DFT results

rev-vdW-DF2//r²SCAN+rVV10 gives the reaction [CHO2]* + Hf(NMe2)4 → NMe2* + [CHO2]Hf(NMe2)3* (Hf(NMe2)4 = tetrakis(dimethylamido)hafnium) at a full inhibitor layer of HCOOH (bound by HCOOH + OH* → CHO2* + H2O; 6.7 per nm²), less one molecule per cell, on amorphous HfO2 with 6.7×10¹⁴ OH/cm² (cell footprint 1.19 nm²) (remark: not checked against measurements; from a constrained structure, not a true saddle; one patch of a glass that a learned potential made) a TS energy relative to separated reactants of -0.89 eV.

rev-vdW-DF2//r²SCAN+rVV10 predicts that the reaction O-H* + AlH3(NMe3) → O-AlH2(NMe3)* + H2 (AlH3(NMe3) = trihydrido(trimethylamine)aluminium) at a full inhibitor layer of (dimethylamino)trimethylsilane (bound by SiMe3(NMe2) + H* → SiC3H9* + C2H7N; 2.8 per nm²), less one molecule per cell, on amorphous SiO2 with 4.1 OH per nm² (1.45 nm² cell) (remark: not checked against measurements; one patch of a glass that a learned potential made; the slab has a lower form) has a TS energy relative to separated reactants of 0.26 eV, an activation energy from the adsorbed state of 0.86 eV, a TS energy on the inhibited surface relative to that on the uninhibited surface, each at its best site of 0.96 eV, a reaction energy with the products still adsorbed, referenced to the separated reactants of -1.43 eV and a reaction energy from the separated reactants to the separated products of -1.65 eV.